DFT results

- Fe5Ga [Cmmm], (100) surface, 3.9 Å film: r2SCAN+SOC calculated bandgap 0.0 eV
- rhodium boride Rh₂B [Pnma]: hybrid DFT (HSE06) calculated bandgap 0.0 eV
- Ru-Zn-Al compound Ru₂ZnAl₃ [P4/mmm]: HISS+SOC calculated bandgap 0.0 eV
- tantalum sulfide Ta₂S [P4/nmm], 2D slab, 1-layer slab: HSE06+D3(BJ) calculated bandgap 0.0 eV
- Mg₂SSe [Fmm2]: hybrid DFT (HSE06) calculated bandgap 3.8 eV
- palladium nickel nitride Pd₂Ni₆N [Fm3̄m], (111) surface plane, 4.2 Å thick layer: r2SCAN+rVV10 calculated bandgap 0.0 eV
- NbSeTe₅Ti₂ [Cm]: hybrid DFT (HSE06) calculated bandgap 0.0 eV
- Mg-Pd-Zn compound MgPd₂Zn [P4/mmm], (110) surface plane, 4.2 Å thick layer: DFT (LDA) calculated bandgap 0.0 eV
- orthorhombic InLaO₃: hybrid DFT (HSE06) calculated bandgap 4.3 eV
- La4Cu4S7O [R3m]: PBEsol0 calculated bandgap 3.3 eV
- Nb-W compound NbW₂ [P3̄m1], (0001) surface plane, 11.0 Å thick layer: DFT (PBEsol) calculated bandgap 0.0 eV
- SrO3 [Aea2]: hybrid DFT (HSE06) calculated bandgap 4.4 eV
- Cd₃Hg₂S₃Se₂(100) surface [C2], 14.1 Å thick layer: hybrid DFT (HSE06) calculated bandgap 1.7 eV
- LaZnPS [R-3m], (11-20) surface, 6.5 Å film: DFT (PBEsol) calculated bandgap 1.3 eV
- Ti4CO [I41md], (110) surface, 7.4 Å film: hybrid DFT (HSE06) calculated bandgap 0.0 eV
- Rh4Ni3PtGe4 [P-43m]: hybrid DFT (HSE06) calculated bandgap 0.0 eV